Zr₃MoIn₂C₂ (P3m1, #156); LDA; density of states within about 0.2 eV of the Fermi level: 0.384 states/eV per atom
W₇Ir (Pm3̄, #200); PBEsol (remark: doubtful); density of states within about 0.2 eV of the Fermi level: 0.635 states/eV per atom
antiperovskite Ni₃ZnC, +0.8% biaxial strain in the (001) plane; optB88-vdW; density of states within about 0.2 eV of the Fermi level: 0.962 states/eV per atom; energy relative to the unstrained cell: 1.599 meV/atom; mean in-plane stress, positive in tension: 2.924 GPa
Ta₂W₄Ru (R3̄m, #166); LDA; density of states within about 0.2 eV of the Fermi level: 0.640 states/eV per atom
ZrReSeTe₃ (P3m1, #156); rVV10; density of states within about 0.2 eV of the Fermi level: 0.704 states/eV per atom; shear modulus (Hill average): 13.67 GPa; Young's modulus (Hill average): 36.64 GPa; elastic constant C11: 82.29 GPa; elastic constant C12: 55.27 GPa; elastic constant C13: 12.17 GPa
GdCuMnGe2 (I-4m2), -3.6% biaxial strain in the (100) plane; PBEsol; density of states within about 0.2 eV of the Fermi level: 0.549 states/eV per atom; spin polarisation near the Fermi level: -25.32 %; largest spin moment on one atom: 7.058 μB; energy relative to the unstrained cell: 28.78 meV/atom; mean in-plane stress, positive in tension: -7.992 GPa
Zr₃MoPd₂Si₃ (Amm2, #38); PBEsol; density of states within about 0.2 eV of the Fermi level: 0.496 states/eV per atom; shear modulus (Hill average): 79.19 GPa; Young's modulus (Hill average): 207.2 GPa; Poisson's ratio (Hill average): 0.308; longitudinal speed of sound in a polycrystal: 6.135 km/s; transverse speed of sound in a polycrystal: 3.230 km/s
Co₂PtPdSi₂ (P4mm, #99), +1.5% uniaxial strain along [110]; vdW-DF-cx; density of states within about 0.2 eV of the Fermi level: 0.783 states/eV per atom; energy relative to the unstrained cell: 2.029 meV/atom; uniaxial stress, positive in tension: 3.380 GPa
MnNiSe₂ (P4̄m2, #115); rVV10+SOC (remark: doubtful: the run may have ended in a false, metastable or unconverged electronic or spin state); density of states within about 0.2 eV of the Fermi level: 1.163 states/eV per atom; largest spin moment on one atom: 2.602 μB; largest orbital moment on one atom, in size: 0.038 μB
Al₈Si (I4/mmm, #139); LDA; density of states within about 0.2 eV of the Fermi level: 0.406 states/eV per atom
Pd₂AuZn₃ (P4/mmm, #123); revTPSS; density of states within about 0.2 eV of the Fermi level: 0.298 states/eV per atom
PtAl6Si2 (P-62m); PBEsol; density of states within about 0.2 eV of the Fermi level: 0.277 states/eV per atom
TiNiGe (P-6m2), on the lattice of TiIrGe; r²SCAN+rVV10; density of states within about 0.2 eV of the Fermi level: 0.597 states/eV per atom; mean Fermi velocity: 2.750 10⁵ m/s
IrPt₃ (P4/mmm, #123); LDA; density of states within about 0.2 eV of the Fermi level: 1.595 states/eV per atom
In₂SnSTe₂ (P3m1, #156); AM05; density of states within about 0.2 eV of the Fermi level: 0.405 states/eV per atom
HfTiMnCo (P4mm); WC; density of states within about 0.2 eV of the Fermi level: 0.566 states/eV per atom; mean Fermi velocity: 2.749 10⁵ m/s
Zn2Pt5Cu (I4/mmm); LDA (VWN) (remark: doubtful); density of states within about 0.2 eV of the Fermi level: 0.579 states/eV per atom
BaAl (Pm-3m); LDA; density of states within about 0.2 eV of the Fermi level: 0.953 states/eV per atom; mean Fermi velocity: 4.181 10⁵ m/s
AgInSe₂ (R3̄m, #166); r²SCAN+rVV10; density of states within about 0.2 eV of the Fermi level: 0.227 states/eV per atom; mean Fermi velocity: 3.640 10⁵ m/s
ZrCuSn (P6₃mc, #186), +1.5% biaxial strain in the (0001) plane; MGGAC (remark: doubtful); density of states within about 0.2 eV of the Fermi level: 0.326 states/eV per atom
TiNbSe₄ (P2/m, #10), +1% biaxial strain in the (001) plane; GFN1-xTB (tight binding) (remark: doubtful: it relaxed to a cell whose proportions differ from the given one's by over 8%); density of states within about 0.2 eV of the Fermi level: 1.407 states/eV per atom; energy relative to the unstrained cell: 1.059 meV/atom; mean in-plane stress, positive in tension: 0.693 GPa
CrCoPt₂ (P4/mmm, #123); HISS (remark: doubtful: the cell isn't fully relaxed); density of states within about 0.2 eV of the Fermi level: 0.451 states/eV per atom; spin polarisation near the Fermi level: 19.98 %; largest spin moment on one atom: 3.641 μB
Nb₃W₅ (C2, #5); HSE06; density of states within about 0.2 eV of the Fermi level: 0.413 states/eV per atom
CsVP2 (Fd-3m); r2SCAN; density of states within about 0.2 eV of the Fermi level: 0.433 states/eV per atom